Calculated properties

Crystal & Space group & Case & Method & Lowest optical phonon at the zone centre (negative if imaginary) [cm⁻¹] \\
\hline
NbW3 & Immm & at 2 GPa & SevenNet-0 (machine-learned potential) & 79.89 \\